Task: estimate the BLYP result for MnFe2Co3 (P4/mmm).
Answer: net magnetization 2.28 μB per atom

Q: What does rev-vdW-DF2 give for LiInMn₂Sn₂ (Imma)?
A: The net magnetization is 1.09 μB per atom.

Task: estimate the HSE06 hybrid DFT result for wolframite-type NiWO₄ (remark: not the ground state).
Answer: net magnetization 0.33 μB per atom

Q: What does rev-vdW-DF2 give for Fe8SbAs2P (Imm2)?
A: The net magnetization is 1.04 μB per atom.